{"compound": "TiAu2", "space_group": "I4/mmm", "system": "(101) surface, 9.5 Å film", "method": "vdW-DF2", "remark": "doubtful", "E_vac − E_F [eV]": 4.78}
{"compound": "HfMn6Ta5", "space_group": "Cmmm, #65", "system": "(010) surface plane, 6.5 Å film", "method": "PBEsol", "E_vac − E_F [eV]": 4.80}